According to TASK on r2SCAN geometries, Si$_{3}$Ge (P-4m2) doped with lead to 3.8×10²⁰ cm⁻³ (3.12% of the germanium sites) (non-SOC calculation, ordered alloy host at its undoped r2SCAN lattice constants, periodic neutral impurity array) (remark: not checked against measurements) has a number of delocalized host-band carriers per dopant atom of 0.00.
At the LAK on r2SCAN geometries level, InGaZnO4 (R3m) with P on 11.1% of the In sites (1.4×10²¹ cm⁻³) (crystal with Ga and Zn in separate layers, periodic array of neutral dopants, at the undoped r2SCAN lattice, site symmetry m, no spin-orbit coupling) (remark: not checked against measurements; another form is close in energy, and other methods may prefer it; one dopant per cell can't show mixed charge states) shows a number of delocalized host-band carriers per dopant atom of 0.00.
At the LAK on r2SCAN geometries level, Ge_Mg-doped MgZnO$_{2}$ (Pmc2_1, 3.12% of Mg sites, 6.6×10^20 cm^-3) (non-SOC calculation, ordered alloy host at its undoped r2SCAN lattice constants, periodic neutral impurity array) (remark: not checked against measurements; one dopant per cell can't show mixed charge states) shows a number of delocalized host-band carriers per dopant atom of 0.00.
At the HSE06 on r2SCAN geometries level, heavily selenium-doped β-Ga$_{2}$O$_{3}$ (C2/m) with dopants occupying 4.17% of the gallium sites (1.6×10²¹ atoms/cm³) (uncharged dopants in a regular array, each next to 4 oxygen atoms, r2SCAN lattice as before doping, mirror-only site symmetry, SOC ignored) (remark: not checked against measurements; another form is close in energy, and other methods may prefer it; one dopant per cell can't show mixed charge states) shows a number of delocalized host-band carriers per dopant atom of 0.00.